Computed values

HSE06 gives LaAl4Cm3O12 [R32, rhombohedral] a calculated band gap with spin-orbit coupling of 5.14 eV.

r²SCAN predicts that ZnCu2Hf [P63/mmc, hexagonal] has a calculated band gap with spin-orbit coupling of 0.00 eV.

r²SCAN gives CoPd2Pt [P4/mmm] a calculated band gap with spin-orbit coupling of 0.00 eV.

HSE06 gives lanthanum ditelluride [Pma2, orthorhombic] a calculated band gap with spin-orbit coupling of 0.00 eV.

r²SCAN gives AlPt6Mo [P4/mmm, tetragonal] a calculated band gap with spin-orbit coupling of 0.00 eV.

HSE06 gives IrRhBa2N2 [Pmmm, orthorhombic] a calculated band gap with spin-orbit coupling of 0.00 eV.

r²SCAN predicts that Rh2Nb6Ta [C2/m, monoclinic] has a calculated band gap with spin-orbit coupling of 0.00 eV.

r²SCAN predicts that Sn3NiSr [Pmn21, orthorhombic] has a calculated band gap with spin-orbit coupling of 0.00 eV. Measurements on Sn3NiSr (I4mm) find a band gap of 0 eV (a metal, no gap).

HSE06 predicts that TaZr2ScC4 [P2/m, monoclinic] has a calculated band gap with spin-orbit coupling of 0.00 eV.

HSE06 predicts that HgAs2 [C2/m, monoclinic] has a calculated band gap with spin-orbit coupling of 0.00 eV.

r²SCAN gives Ta4Ge2C [Pbam, orthorhombic] a calculated band gap with spin-orbit coupling of 0.00 eV.

HSE06 predicts that CrLi4SbPo2O12 [P1, triclinic] has a calculated band gap with spin-orbit coupling of 0.99 eV.

r²SCAN gives SnRuSc [Cmcm, orthorhombic] a calculated band gap with spin-orbit coupling of 0.00 eV.

r²SCAN predicts that BaAg2ZnSn [Imm2] has a calculated band gap with spin-orbit coupling of 0.00 eV.

HSE06 predicts that In3ScNa4S8 [R-3m, rhombohedral] has a calculated band gap with spin-orbit coupling of 2.60 eV.

r²SCAN+rVV10 gives AgLa2Sb [P4/mmm, tetragonal] a calculated band gap with spin-orbit coupling of 0.00 eV.